Computed values

With r2SCANh, we obtain for Sc18WMo2O36 (P-3) a computed SOC-corrected band gap of 3.66 eV, a ρ of 4.56 g/cc and an E_hull (compound itself excluded from the hull) of 8 meV/atom.
Calculations on C3As4 (P-43m, no. 215) with r2SCAN meta-GGA yield a volume of 14 Å³ per atom.
Calculations on Zr4O5N2 (Cm) with r2SCAN+rVV10 yield a ΔE_f of -2.9 eV atom⁻¹.
Calculations on La2CuAl7 (P4mm, no. 99) with r2SCAN meta-GGA yield an incompressibility of 79 GPa.